DFT results

YZrCu₂Sn₂ (P6̄m2, #187) | LDA | energy of formation -0.5 eV/atom
TaRu₅Al₄ (P4/mmm, #123) | r²SCAN | energy of formation -0.7 eV/atom